DFT results

[LAK + Landauer transport] nitrogen at the symmetric [001] tilt boundary Σ13 (510) of bcc molybdenum, at interstitial sites, 3.95 atoms nm⁻² of solute (remark: the same calculation in r2SCAN missed its lab check on pure metals' clean boundaries; may not be converged): specific resistance added to the clean boundary's = 0.31 fΩ m², specific resistance = 0.934 fΩ m², mean electron reflection probability = 52.8 %, Landauer conductance per area = 0.5647 ×10¹⁵ S/m²
[r2SCAN + Landauer transport] Cl substituting for Ni at the Σ3 (112)[1-10] symmetric tilt grain boundary in CsCl-type NiAl, segregant areal density 4.98 nm^-2 (remark: this method missed its lab check on pure metals' clean boundaries): specific resistance added to the clean boundary's = 1.01 fΩ m², specific resistance = 1.30 fΩ m², mean electron reflection probability = 57.6 %, Landauer conductance per area = 0.4423 ×10¹⁵ S/m²
[LAK + Landauer transport] H at the (10-12)[1-210] symmetric tilt boundary in hexagonal close-packed Ru, at interstitial sites, 1.46 atoms nm⁻² of solute (remark: the same calculation in r2SCAN missed its lab check on pure metals' clean boundaries; may not be converged): specific resistance added to the clean boundary's = -0.002 fΩ m², specific resistance = 0.548 fΩ m², mean electron reflection probability = 48.9 %, Landauer conductance per area = 0.8931 ×10¹⁵ S/m²
[PBEsol + Landauer transport] Mn at the Σ17 (410)[001] symmetric tilt grain boundary in fcc Cu, Cu-site substitution, solute areal density 1.26 nm⁻² (remark: the same calculation in r2SCAN missed its lab check on pure metals' clean boundaries; the functionals differ widely on the added resistance; what a magnetic solute adds depends strongly on the functional; may not be converged): specific resistance added to the clean boundary's = 0.032 fΩ m², specific resistance = 0.160 fΩ m², mean electron reflection probability = 15.4 %, Landauer conductance per area = 0.9626 ×10¹⁵ S/m²
[PBEsol + Landauer transport] Mg substituting for Al at the Σ3 (112)[1-10] symmetric tilt grain boundary in CsCl-type RuAl, segregant areal density 1.15 nm^-2 (remark: the same calculation in r2SCAN missed its lab check on pure metals' clean boundaries; may not be converged): specific resistance added to the clean boundary's = 0.021 fΩ m², specific resistance = 0.643 fΩ m², mean electron reflection probability = 46.7 %, Landauer conductance per area = 0.7271 ×10¹⁵ S/m²